DFT (PBEsol) predicts that the point defect Cl_P in c-BP (q = +2) (remark: from a small supercell, whose images affect the defect strongly) has a chlorine–boron distance for the 4 closest boron neighbors of 2.15 Å and a force constant k of the Cl–B stretch (4 nearest B atoms) of -1.6 eV/Å².